crystal  symmetry  case  method  remark  electron work function [eV]
ZrMo4  -  (100) thin film, approx. thickness: 7 Å, orientation: {210} (parent cubic basis)  HSE12s+SOC  -  4.36
Ba2TiSe4  -  (100) film, about 7 Å thick (on the ordered crystal's own axes), with Te for the outermost Se  r2SCAN  -  4.47
hexagonal Fe6SiGe2  P-62m, #189  (10-10) slab, 11.2 Å thick film  HSE06  -  4.51
monoclinic MgIn2  Cm, #8  (010) slab, 10.0 Å thick film  HSEsol  -  3.77
tetragonal Sr2Ca2Mg  I4/mmm, #139  (110) slab, 11.7 Å thick film  HSE06  -  2.74
orthorhombic Sc3GeTe2  Fddd, #70  (001) slab, 12.0 Å thick film  r²SCAN+SOC  -  3.69
orthorhombic Ag3In  Pmmn, #59  (100) slab, 4.7 Å thick film  LDA  -  4.54
tetragonal LaPdCuSn2  P4/nmm, #129  (100) slab, 9.0 Å thick film  HSE06  -  4.16
tetragonal MgRu2Sn2  P4/mbm, #127  (100) slab, 3.7 Å thick film  r2SCAN  -  4.44
tetragonal VPd  P4/mmm, #123  (110) slab, 5.6 Å thick film  HSE06  -  4.31
Hf2ZnSi  -  (010) thin film, thickness ≈ 9 Å, indices referred to the ordered cell, Hg substituted for the outermost Zn  PBEsol  -  4.28
monoclinic CoAu5In4  Cm, #8  (010) slab, 8.8 Å thick film  r2SCAN  doubtful  4.37
hexagonal HfTiSi  P-62m, #189  (10-10) slab, 18.0 Å thick film  WC  -  3.86
tetragonal zirconium silicon telluride  P4/nmm, #129  atomically thin sheet, 1L  r²SCAN+D3(BJ)  doubtful  4.85
tetragonal Mg8Ga  I4/mmm, #139  (001) slab, 4.4 Å thick film  SOGGA  -  3.50
YCo2Ga2  I4/mmm  (100) surface, 6.0 Å film  HSE06  -  3.93